compound; space group; system; method; result
CaLa2HfO6(010) surface; P21/c; d_slab = 6.0 Å; GGA-PBEsol; calculated energy band gap 3.1 eV
Ga2Al5As7; Cm; neutral As self-interstitial, periodic cell with 42 atoms; r²SCAN; "total magnetic moment per cell 1 Bohr magnetons; maximum atom-resolved spin moment 0.325 Bohr magnetons"
BaAg4Zn4; I4/m; (001) surface, 9.1 Å film; HSE06; E_vac − EF 4.1 eV
TiRu3Al2; -; (010) film, about 13 Å thick ({110} on the underlying cubic axes), with Ag for the outermost Al; r²SCAN; E_vac − EF 4.6 eV